Calculated properties

HgMg3S3Se (space group P3m1), (11-20) surface, 8.3 Å film by WC => ionization potential 5.96 eV
(100) Nb2S5 surface (space group C2, no. 5), 7.8 Å film by GGA-PBE => ionization potential 6.35 eV
(010) ZnCd3SSe3 surface (space group Cm, no. 8), 6.2 Å film by GGA-PBEsol => ionization potential 5.88 eV
WMo2S3Te3, 2D sheet by HSE (remark: doubtful) => ionization potential 6.21 eV
(110) cubic AlN surface (space group F-43m, no. 216), 9.3 Å film by GGA-PBE => ionization potential 5.65 eV; vs lab value: AlN (P63mc): ionisation energy = 9.5 eV (air-exposed epitaxial film, unchanged after sputter and anneal, synchrotron ARUPS)
(11-20) Cd2SSe surface (space group P3m1, no. 156), 8.6 Å film by revTPSS => ionization potential 6.02 eV
InGaNAs (space group R3m), (11-20) surface, 5.4 Å film by r²SCAN => ionization potential 4.89 eV
(11-20) InBPSb surface (space group P3m1, no. 156), 3.9 Å film by WC => ionization potential 5.06 eV
WSeTe, neutral Se vacancy in a sheet, 36-atom cell by GGA-PBEsol (remark: doubtful) => ionization potential 5.35 eV
(010) AlBN2 surface (space group Cm, no. 8), 8.2 Å film by LAK => ionization potential 4.96 eV
Bi2InSbTe6 (space group Cm), sheet, 1 layer by r²SCAN+D3(BJ) (remark: doubtful) => ionization potential 5.26 eV
(010) Al2GaAsSb2 surface (space group Imm2, no. 44), 6.4 Å film by GGA-PBE => ionization potential 4.95 eV
(11-20) Mg4S2SeTe surface (space group P3m1, no. 156), 4.2 Å film by GGA-PBEsol => ionization potential 6.22 eV
(001) tetragonal γ-AlLiO2 surface, 9.4 Å film by WC => ionization potential 6.36 eV
ZrHfS3Te (space group Cm, no. 8), 2D sheet, 1 layer by r²SCAN+D3(BJ) => ionization potential 5.23 eV
(11-20) Al2PSb surface (space group R3m, no. 160), 16.6 Å film by r²SCAN => ionization potential 4.96 eV
(100) In2TeS surface (space group Pmn2_1, no. 31), 8.5 Å film by GGA-PBEsol => ionization potential 5.34 eV
rutile HfO2 (space group P42/mnm), (001) surface, 8.0 Å film by HSE06@PBE => ionization potential 6.45 eV
(010) Sn2MgO3 surface (space group P2_1/m, no. 11), 8.0 Å film by HSE06@PBE => ionization potential 5.31 eV
Sn2Ge2S5Se3, sheet by rSCAN (remark: doubtful) => ionization potential 6.18 eV
(010) HfK4CS6 surface (space group Imm2, no. 44), 11.3 Å film by optB86b-vdW => ionization potential 5.00 eV
MoWS4 (space group Pm, no. 6), 2D sheet, 2 layers by HSE06@PBE (remark: doubtful) => ionization potential 5.57 eV
GeSb2S2Te2 (space group R3m, no. 160), 2D sheet, 1 layer by optB88-vdW (remark: doubtful) => ionization potential 4.33 eV
GeP (space group C2/m, no. 12), 2D sheet, 2 layers by PBE+D3(BJ) => ionization potential 4.92 eV
Al2SeS (space group P6_3mc, no. 186), 2D sheet, 1 layer by HSE06@PBE (remark: doubtful) => ionization potential 6.58 eV
GeBiSbTe4 (space group P21/m), sheet, 2 layers by DFT-LDA => ionization potential 4.91 eV
GaSe, sheet by HSE => ionization potential 6.36 eV
(100) ZnCdO2 surface (space group Pmn2_1, no. 31), 10.2 Å film by HSE06@PBE => ionization potential 7.17 eV
Nb2LiNaBr12 (space group Pc, no. 7), 2D sheet, 1 layer by PBE+D3(BJ) => ionization potential 6.69 eV
In2GaSb3 (space group P3m1), (11-20) surface, 4.5 Å film by GGA-PBEsol => ionization potential 4.85 eV
(11-20) Ga3P2Sb surface (space group P3m1, no. 156), 7.9 Å film by GGA-PBE => ionization potential 4.94 eV
HfS2 (space group P6_3/mmc, no. 194), 2D sheet, 1 layer by rev-vdW-DF2 => ionization potential 7.07 eV